{"formula": "CdHgZn2Se4", "sg": "R3m", "xc": "PBEsol", "VRH shear modulus G [GPa]": 19.41, "Young's modulus (Voigt–Reuss–Hill average) [GPa]": 52.24, "single-crystal elastic constant C11 [GPa]": 84.33, "single-crystal elastic constant C12 [GPa]": 41.34, "single-crystal elastic constant C13 [GPa]": 39.33, "single-crystal elastic constant C33 [GPa]": 101.1}
{"formula": "Hg2Cd2SeTe3", "sg": "Fmm2", "xc": "PBEsol", "VRH shear modulus G [GPa]": 14.02, "Young's modulus (Voigt–Reuss–Hill average) [GPa]": 37.99, "Hill-averaged Poisson ratio": 0.355, "longitudinal sound velocity vl (polycrystalline) [km/s]": 3.012, "aggregate shear-wave velocity VS [km/s]": 1.427, "Debye temperature derived from elastic moduli [K]": 149.3}
{"formula": "Pd3Mg2In", "sg": "P-3m1", "xc": "PET-OMAD-S (machine-learned potential)", "VRH shear modulus G [GPa]": 21.45, "Young's modulus (Voigt–Reuss–Hill average) [GPa]": 60.38, "Γ-point frequency of the computational cell's topmost phonon branch [cm-1]": 265.2, "energy of mixing ΔE_mix (reference states: PdIn and PdMg, both in space group Pm-3m) [meV/atom]": -40.96, "Hill-averaged Poisson ratio": 0.408, "longitudinal sound velocity vl (polycrystalline) [km/s]": 4.069}
{"formula": "Ti4CN3", "sg": "Cmmm", "xc": "PET-OMAD-S (machine-learned potential)", "VRH shear modulus G [GPa]": 182.6, "Young's modulus (Voigt–Reuss–Hill average) [GPa]": 450.5, "Hill-averaged Poisson ratio": 0.233, "longitudinal sound velocity vl (polycrystalline) [km/s]": 9.849, "aggregate shear-wave velocity VS [km/s]": 5.808, "Debye temperature derived from elastic moduli [K]": 907.5}